First-principles data

r²SCAN+rVV10 run on bare RuAl(110) surface, surface Ru atom (bonded to 6 Al and 4 Ru, and to Cl of the adsorbate; 0.2 Å above the adsorbate-free surface's top heavy atom; one of 3 alike) beside intact adsorbed SnCl4, areal coverage of 1.00 per square nanometer (remark: partly dissociated, with a bond stretched by over 18%; at best metastable, as a reacted form is lower) finished: d_min(Ru–Al) = 2.57 Å, maximum Ru–Al bond length = 2.67 Å, shortest Ru–Ru bond length = 2.96 Å, longest Ru-Ru bond distance = 3.09 Å, Ru–Cl(ads) bond length = 2.40 Å